First-principles data

At the HSE06, on the structure from r2SCAN+U level, MoSc3O6 (R-3) shows an electronic permittivity of 4.36.

According to r²SCAN, W8Cr3Fe3N16 (R-3m) has a magnetic moment of 0.33 μB per atom.

According to HSE, Bi2O3 (Cmce) has a magnetic moment of 0.00 μB per atom.

According to r²SCAN, Al7Si (Fm-3m) has a density of 2.89 g/cm³, an energy above competing phases of 76 meV/atom, a cohesive energy of 3.65 eV/atom and a states at Fermi level of 0.39 per eV per atom.

At the r2SCAN+U level, NiCsO2 (P1) shows a formation energy of -1.18 eV per atom.

At the GGA-PBEsol level, Ta5C4SCl (P3m1) shows a magnetic moment of 0.00 μB per atom.

At the r2SCAN+rVV10 level, Hg2PoSe (Pmmn) shows a volume of 32.4 Å³ per atom.

At the r2SCAN+rVV10 level, InSb2 (P4/mmm) shows a magnetic moment of 0.00 μB per atom.

At the r²SCAN level, La2O4 (Immm) shows a static dielectric constant of 15.7.

At the HSE level, Ba2PdP2O8 (C2/m) shows a computed band gap of 3.60 eV.

At the HSE level, ScSbO4 (P2_1/c) shows a computed band gap of 4.09 eV.

According to r²SCAN, BiAlS3 (Pnma) has a formation energy of -0.82 eV per atom.

At the r²SCAN level, CuNiDySi2 (P4/nmm) shows a formation energy of -0.77 eV per atom.

According to r²SCAN, AlZr3Hf2Si2N (C2/c) has a magnetic moment of 0.00 μB per atom.

According to PBEsol, with the gap widened to HSE06's, delafossite InAgO2 has an electronic permittivity with the gap widened to HSE06's of 4.9 and a static permittivity with the gap widened to HSE06's of 8.4.

At the r²SCAN level, IrCoSb6 (Pn-3) shows a density of 8.38 g/cm³, an energy above competing phases of 6 meV/atom and a cohesive energy of 3.66 eV/atom.